First-principles data

We ran HSE06 ΔSCF on r2SCAN+rVV10 geometries on a surface Hf atom (bonded to 5 O, and to Cl of the adsorbate; 1.2 Å below the adsorbate-free surface's top heavy atom; one of 2 alike) beside reacted AlCl3 (split into AlCl2 (on Hf and O) and Cl (on Hf)) on bare monoclinic HfO2(001) (coverage 0.95 per nm²) (remark: its lab check passed, but had no case like this; the surface is metastable, as it has a lower form; its calibration, in a metal, may not carry over; other products may be lower; less sure for a transition metal in a compound) and found that its Hf 4f7/2 binding energy (referenced to the vacuum level of the adsorbate-free surface, calibrated to one measured line) is 22.20 eV.